formula & symmetry & case & method & formation energy from the elements [eV atom⁻¹] \\
\hline
Sc2Ga4O9 & P-3c1, no. 165 & - & HSE06 & -2.51 \\
Ba35GdGe16O4 & Pm, no. 6 & - & r2SCAN & -0.92 \\
K3Cu2Au11 & P2_1/m, no. 11 & - & r2SCAN & -0.20 \\
In8Ga16AsN23 & Pm, no. 6 & - & HSEsol & -0.39 \\
Si15O8N14 & Pc & - & r2SCAN & -1.82 \\
W3Al & Pm-3n & - & r2SCAN & -0.08 \\
Mg2RuIrSi2 & P-4m2 & - & r2SCAN & -0.61 \\
Rh2CuAuZn2Ge & Imm2, no. 44 & - & r2SCAN & -0.33 \\
Ba10La2Cu3O6N6 & C2/m & - & r2SCAN & -1.63 \\
VPd7Al12 & P3m1, no. 156 & no spin & r2SCAN & -0.65 \\
RhZnSb & Fm-3m & - & r²SCAN+rVV10 & -0.39 \\
Zn2Ta2NF11 & P4/mmm & - & r2SCAN & -2.89 \\
Mn2Ti7N9 & Fm-3m & - & r2SCAN & -1.62 \\
Lu3Hf2N4 & C2/m, no. 12 & - & r2SCAN & -1.76 \\
Zr3Ni5Pd4 & C2/m, no. 12 & - & r2SCAN & -0.57 \\
LaInS2 & R-3m, no. 166 & - & HSE06 & -1.57 \\